Formula, Symmetry, Case, Functional, Remark, Result
3C-silicon carbide, -, "boron-for-carbon substitution next to a carbon-site vacancy, 3C polytype, charge 0, spin 1/2, about Cs symmetry, nucleus: C with 4 Si at 1.86 to 1.90 Å, 4.83 Å from the atom with the most spin, mean of 2 alike", HSE06, -, isotropic ¹³C hyperfine coupling constant 20.1 MHz; ¹³C anisotropic hyperfine parameter b (A∥ = a + 2b) 3.44 MHz; spin-up minus spin-down electron count in the atom's Voronoi cell 0.034 electrons; local s-channel spin population (PAW-sphere projection) 0.003 electrons; l = 1 component of the spin population in the atom's PAW sphere 0.017 electrons
carbon, No. 227, "substitutional gold, charge +1, spin 1, about C3v symmetry, nucleus: C with 3 C at 1.50 Å and 1 Au at 1.90 Å, 1.9 Å from the atom with the most spin", PBEsol on HSE06 geometries, -, isotropic ¹³C hyperfine coupling constant -2.02 MHz; ¹³C anisotropic hyperfine parameter b (A∥ = a + 2b) -0.42 MHz; spin-up minus spin-down electron count in the atom's Voronoi cell 0.014 electrons
wurtzite aluminum nitride, No. 186, "carbon-for-nitrogen substitution next to a lithium-for-aluminum substitution, charge -2, spin 1/2, about C3v symmetry, nucleus: C with 3 Al at 1.89 Å and 1 Li at 2.21 Å, part of the defect and with the most spin", r2SCAN on HSE06 geometries, in a test radical the isotropic part was over 25% off the all-electron value, isotropic ¹³C hyperfine coupling constant 93.8 MHz; ¹³C anisotropic hyperfine parameter b (A∥ = a + 2b) 61.3 MHz